rev-vdW-DF2 gives an ordered monolayer of the carboxylic acid C7H5F9O2 (R-COOH → RCOO* + H*, R = 1H,1H,2H,2H-perfluorohexyl, H* on a surface anion) on bare monoclinic HfO2(-111) (3.44 molecules per nm², 3 per cell) (remark: this kind of calculation missed its lab check; such tilts were far too large) a mean tilt angle θ of the tails relative to the surface normal of 42.7 deg.
rev-vdW-DF2 gives an ordered monolayer of the phosphonic acid C7H9O3P (R-PO(OH)2 → RPO3H* + ½ H2, R = benzyl) on bare RuAl(110) (3.99 molecules per nm², 2 per cell) (remark: this kind of calculation missed its lab check; r2SCAN+rVV10's magnetism here may be an artefact; such tilts were far too large) a mean tilt angle θ of the tails relative to the surface normal of 33 deg.